Crystal; Symmetry; System; Theory; Remark; Result
AuAl2; Fm-3m; Cu dopant on an Au site, chemical-potential range limited by precipitation of the pure elements or by vacancies forming spontaneously, without other compounds as competing phases; PBEsol on r2SCAN geometries; not checked against measurements; "solution energy (Au-rich, Cu from bulk Cu) 0.90 eV; solution energy (Al-rich, Cu from bulk Cu) -0.46 eV"
RuSi; Pm-3m; Zn dopant on a Ru site, chemical-potential range limited by precipitation of the pure elements or by vacancies forming spontaneously, without other compounds as competing phases; optB86b-vdW on r2SCAN geometries; not checked against measurements; "solution energy (Ru-rich, Zn from bulk Zn) 2.61 eV; solution energy (Si-rich, Zn from bulk Zn) 2.01 eV"
IrO2; P42/mnm; Co dopant on an O site; RPBE on r2SCAN geometries; not checked against measurements; solution energy (against bulk Co and O2) 4.33 eV
TiSi2; Cmcm; vanadium dopant on a Ti site, chemical-potential range limited by precipitation of the pure elements or by vacancies forming spontaneously, without other compounds as competing phases; RPBE on r2SCAN geometries; not checked against measurements; "solution energy (Ti-rich, V from bulk V) 0.66 eV; solution energy (Si-rich, V from bulk V) -0.72 eV"
one Sb interstitial in phosphorus-doped silica glass with one P per eight Si; -; charge state q = 0, lowest-energy site per supercell, averaged over supercells; r2SCAN+rVV10 on r2SCAN geometries; "not checked against measurements; the glass is a bond-switching model"; "solution energy (against bulk Sb) 2.42 eV; solution energy (against a free Sb atom) -0.37 eV"
an extra Zn atom in amorphous Ru37Ta37N26; -; relaxed from the largest voids, mean over sites; RPBE on r2SCAN geometries; "not checked against measurements; a learned potential made the glass"; solution energy (against bulk Zn) 1.16 eV
WN; Pm-3m; oxygen trapped by the tungsten vacancy, 3 W adjacent to O, host N shifted off the ideal sites, including the cost of creating the vacancy, O supplied by H2O with H2 evolution, pure W as reference for the removed atom; r2SCAN+rVV10 on rescaled r2SCAN geometries; not checked against measurements; "solution energy (without zero-point energy) 2.12 eV; solution energy (with zero-point energy from r2SCAN) 1.90 eV"
Ta2C; P-3m1; Ir on Ta's site; PBEsol on r2SCAN geometries; not checked against measurements; solution energy (against bulk Ir and bulk Ta) 1.75 eV
HfC; Fm-3m; La on Hf's site; RPBE on r2SCAN geometries; not checked against measurements; solution energy (against bulk La and bulk Hf) 4.76 eV
a-GeO2; -; one He atom, energetically preferred site in one glass model, centered 3.21 Å from the nearest atom of the unperturbed network, closest approach He–O at 3.21 Å; rev-vdW-DF2 on r2SCAN+rVV10 geometries; "not checked against measurements; a learned potential made the glass"; solution energy (from the free gas, negative if bound) -0.05 eV
interstitial Ag atom in organosilicate glass (SiCOH) with one methyl per three Si atoms; -; charge state +2, EF at midgap, averaged over the lowest-energy site of each cell; r²SCAN; "not checked against measurements; the glass is a bond-switching model"; "solution energy (against bulk Ag) 5.82 eV; solution energy (against a free Ag atom) 2.95 eV"
NbSi2; P6222; Cd dopant on a Si site, chemical-potential range limited by precipitation of the pure elements or by vacancies forming spontaneously, without other compounds as competing phases; optB86b-vdW on r2SCAN geometries; not checked against measurements; "solution energy (Nb-rich, Cd from bulk Cd) 1.26 eV; solution energy (Si-rich, Cd from bulk Cd) 2.06 eV"
MoN; Pnma; Ir dopant on a N site; r²SCAN; "not checked against measurements; the perfect host can distort, which makes this less sure"; solution energy (against bulk Ir and N2) 6.71 eV
RhSi; Pnma; sulfur trapped by the rhodium vacancy, S coordination: 4 Si + 1 Rh, incl. E_f of the Rh vacancy, μ_S from S2(g), μ_Rh from elemental Rh; RPBE on rescaled r2SCAN geometries; not checked against measurements; "solution energy (without zero-point energy) 2.63 eV; solution energy (with zero-point energy from r2SCAN) 2.66 eV"
a-GeSe2; -; one CO molecule, energetically preferred site in one glass model, centered 1.74 Å from the nearest atom of the unperturbed network, closest approach C–Se at 3.22 Å; r2SCAN+rVV10; "not checked against measurements; a learned potential made the glass; counted from a lower form of the glass"; "solution energy (from the free gas, negative if bound) -0.29 eV; zero-point correction to the solution energy 0.03 eV"
NbN; P-6m2; carbon trapped by the niobium vacancy, C coordinated to 1 N, host N displaced off-site, vacancy formation energy included, C referenced to diamond and removed Nb to elemental Nb; RPBE on rescaled r2SCAN geometries; not checked against measurements; solution energy (without zero-point energy) 5.89 eV
an extra Rh atom in amorphous SiO2 of ordinary density, built by bond switching; -; charge -1, Fermi level at mid-gap, mean over cells' lowest sites; PBEsol on r2SCAN geometries; "not checked against measurements; the glass is a bond-switching model"; "solution energy (against bulk Rh) 5.25 eV; solution energy (against a free Rh atom) -1.42 eV"
VSi2; P6222; sulfur trapped by the vanadium vacancy, S neighbouring 6 Si and 1 V, vacancy creation included, S from H2S precursor giving off H2, V removed to its elemental phase; RPBE on rescaled r2SCAN geometries; not checked against measurements; "solution energy (without zero-point energy) 4.98 eV; solution energy (with zero-point energy from r2SCAN) 4.91 eV"
an extra Zr atom in amorphous TiSi; -; relaxed from the largest voids, mean over sites; r²SCAN; "not checked against measurements; a learned potential made the glass"; solution energy (against bulk Zr) -0.54 eV
an extra V atom in amorphous Si3N4; -; charge +4, Fermi level at mid-gap, mean over cells' lowest sites; DD-PBE0 on r2SCAN geometries; "not checked against measurements; a learned potential made the glass; charge or spin leaves the guest in some cells; the guest binds to a flaw of the glass in some cells"; solution energy (against a free V atom) -0.02 eV
Ni2Si; Pnma; Mg dopant on a Ni site, lowest-energy inequivalent site, rich limits bounded by the elemental phases or spontaneous vacancy formation, competing compounds not considered; optB86b-vdW on r2SCAN geometries; not checked against measurements; "solution energy (Ni-rich, Mg from bulk Mg) 1.15 eV; solution energy (Si-rich, Mg from bulk Mg) 0.34 eV"
TiSi; Pnma; interstitial Be atom; optB86b-vdW on r2SCAN geometries; not checked against measurements; solution energy (against bulk Be) 1.91 eV
Re; P63/mmc; bound vacancy–oxygen pair, O neighboring 3 Re, incl. vacancy formation, μ_O from H2O with H2 as product; r2SCAN+rVV10 on rescaled r2SCAN geometries; not checked against measurements; "solution energy (without zero-point energy) 3.63 eV; solution energy (with zero-point energy from r2SCAN) 3.41 eV"
an extra Ag atom in amorphous silicon oxycarbide with 9% C and no H; -; charge +1, Fermi level at mid-gap, mean over cells' lowest sites; HSE06 on r2SCAN geometries; "not checked against measurements; the glass is a bond-switching model"; solution energy (against a free Ag atom) -0.81 eV
CoSi2; Fm-3m; interstitial F atom, lowest-energy site, F referenced to gas-phase F2; RPBE on rescaled r2SCAN geometries; not checked against measurements; "solution energy (without zero-point energy) -0.27 eV; solution energy (with zero-point energy from r2SCAN) -0.26 eV"
interstitial Bi in amorphous Ti35Al15N50; -; inserted into the largest voids, then relaxed, average over sites; RPBE on r2SCAN geometries; "not checked against measurements; a learned potential made the glass; the glass settled further at some sites"; solution energy (against bulk Bi) 1.92 eV
interstitial Ru in amorphous GeO2; -; charge state +3, EF at midgap, averaged over the lowest-energy site of each cell; PBEsol on r2SCAN geometries; "not checked against measurements; a learned potential made the glass"; "solution energy (against bulk Ru) 4.26 eV; solution energy (against a free Ru atom) -3.51 eV"
Ti2CN; I41/amd; boron trapped by the carbon vacancy, B coordinated by 6 Ti, vacancy formation energy included, B from B2H6 releasing H2, removed C referenced to elemental C; r2SCAN+rVV10 on rescaled r2SCAN geometries; not checked against measurements; "solution energy (without zero-point energy) 1.07 eV; solution energy (with zero-point energy from r2SCAN) 0.75 eV"
TaSi2; P6222; interstitial Nb atom; PBEsol on r2SCAN geometries; not checked against measurements; solution energy (against bulk Nb) 5.39 eV
NiSi2; Fm-3m; interstitial vanadium atom; PBEsol on r2SCAN geometries; not checked against measurements; solution energy (against bulk V) -0.69 eV
a-MgSiO3; -; one triplet O2 molecule, energetically preferred site in one glass model, centered 2.44 Å from the nearest atom of the unperturbed network, closest approach O–Mg at 2.62 Å; rev-vdW-DF2 on r2SCAN+rVV10 geometries; "not checked against measurements; a learned potential made the glass; bonds of the glass change; the search can miss sites where the gas takes an electron or reacts"; solution energy (from the free gas, negative if bound) 0.04 eV
interstitial Rh in amorphous TiSi2O6; -; charge state q = 0, lowest-energy site per supercell, averaged over supercells; r2SCAN+rVV10 on r2SCAN geometries; "not checked against measurements; a learned potential made the glass"; "solution energy (against bulk Rh) 2.56 eV; solution energy (against a free Rh atom) -3.22 eV"